DFT results

Bi2ZnLa (I4/mmm) by r²SCAN+rVV10 → plasma energy 4.35 eV, rms band velocity at the Fermi level 7.26 ×10⁵ m/s, product of resistivity and mean free path 21.5 ×10⁻¹⁶ Ω m², minimum plasma frequency 1.62 eV, maximum plasma energy ħω_p 5.20 eV, electrical resistivity times electron mean free path (ρ·λ) for transport along the best axis 15.4 ×10⁻¹⁶ Ω m²
LaYC4 (C2/m) by r2SCAN → plasma energy 5.72 eV, rms band velocity at the Fermi level 8.13 ×10⁵ m/s, product of resistivity and mean free path 12.9 ×10⁻¹⁶ Ω m², minimum plasma frequency 5.14 eV, maximum plasma energy ħω_p 6.59 eV, electrical resistivity times electron mean free path (ρ·λ) for transport along the best axis 10.1 ×10⁻¹⁶ Ω m²
Sr2IrP (Amm2) by r²SCAN+rVV10 → plasma energy 2.01 eV, rms band velocity at the Fermi level 3.84 ×10⁵ m/s, product of resistivity and mean free path 50.5 ×10⁻¹⁶ Ω m², minimum plasma frequency 1.02 eV, maximum plasma energy ħω_p 3.14 eV, electrical resistivity times electron mean free path (ρ·λ) for transport along the best axis 22.1 ×10⁻¹⁶ Ω m²
Al3Ag (P-1) by r2SCAN → plasma energy 8.21 eV, rms band velocity at the Fermi level 11.3 ×10⁵ m/s, product of resistivity and mean free path 8.69 ×10⁻¹⁶ Ω m², minimum plasma frequency 7.83 eV, maximum plasma energy ħω_p 8.80 eV, electrical resistivity times electron mean free path (ρ·λ) for transport along the best axis 7.74 ×10⁻¹⁶ Ω m²
PuMn2Tl3Se6 (C2/m) by r²SCAN+rVV10 → plasma energy 1.16 eV, rms band velocity at the Fermi level 2.08 ×10⁵ m/s, product of resistivity and mean free path 82.8 ×10⁻¹⁶ Ω m², minimum plasma frequency 0.99 eV, maximum plasma energy ħω_p 1.30 eV, electrical resistivity times electron mean free path (ρ·λ) for transport along the best axis 71.0 ×10⁻¹⁶ Ω m²
ZrPdAs (P-62m) by r2SCAN → plasma energy 2.59 eV, rms band velocity at the Fermi level 2.52 ×10⁵ m/s, product of resistivity and mean free path 20.9 ×10⁻¹⁶ Ω m², minimum plasma frequency 2.13 eV, maximum plasma energy ħω_p 3.32 eV, electrical resistivity times electron mean free path (ρ·λ) for transport along the best axis 15.0 ×10⁻¹⁶ Ω m²
Ag4TeSe (C2/c) by r2SCAN → plasma energy 0.72 eV, rms band velocity at the Fermi level 3.86 ×10⁵ m/s, product of resistivity and mean free path 397 ×10⁻¹⁶ Ω m², minimum plasma frequency 0.66 eV, maximum plasma energy ħω_p 0.79 eV, electrical resistivity times electron mean free path (ρ·λ) for transport along the best axis 331 ×10⁻¹⁶ Ω m²
Cu6Sr2As3 (P-62m) by r2SCAN → plasma energy 2.54 eV, rms band velocity at the Fermi level 4.41 ×10⁵ m/s, product of resistivity and mean free path 40.4 ×10⁻¹⁶ Ω m², minimum plasma frequency 1.01 eV, maximum plasma energy ħω_p 4.16 eV, electrical resistivity times electron mean free path (ρ·λ) for transport along the best axis 15.4 ×10⁻¹⁶ Ω m²